Simulation summary

Q: What does r2SCAN+rVV10 give for a 180° domain wall on the (010) plane of Pca2_1 HfO$_2$ (with the tetragonal pattern reversed and the polar layers in register, which is locally Pbca, at +2% biaxial strain across the polar axis)?
A: The mean bond length d$_{av}$ of Hf away from the domain wall is 2.163 Å, the avg. Hf bond length, DW region is 2.160 Å and the mean bond length of Hf at the moving wall's transition state is 2.200 Å.

Q: What does r2SCAN+rVV10 give for a 180° domain wall on the (010) plane of Pca2_1 Hf$_{0.5}$Zr$_{0.5}$O$_2$ (with the tetragonal pattern reversed and the polar layers shifted by half a cell, cations ordered in planes that alternate along c, at +2% biaxial strain across the polar axis)?
A: The mean bond length d$_{av}$ of Hf away from the domain wall is 2.164 Å, the mean bond length d$_{av}$ of Zr away from the domain wall is 2.180 Å, the avg. Hf bond length, DW region is 2.166 Å, the avg. Zr bond length, DW region is 2.181 Å, the mean bond length of Hf at the moving wall's transition state is 2.185 Å and the mean bond length of Zr at the moving wall's transition state is 2.166 Å.